First-principles data

In3Cu3Pd4Ni2 (No. 123), (103) slab by DFT-r2SCAN => surface energy 1.27 J/m²